DFT results

Task: estimate the r²SCAN on r²SCAN+rVV10 geometries result for a surface Ru atom (bonded to H and 9 Ru; level with the adsorbate-free surface's top heavy atom; one of 2 alike) beside reacted SiH2 (split into SiH (on Ru) and H (on Ru)) on uncovered (0001) face of ruthenium (at a coverage of 0.99/nm²) (remark: other products may be lower).
Answer: ground-state QTAIM charge of Ru 0.02 e and Bader charge on Ru in the core-hole state, including the charge of the hole -0.26 e